* monoclinic GeSiO$_{4}$ (No. 14), (001) facet, 7.0 Å thick: AM05 CBM depth below vacuum 3.96 eV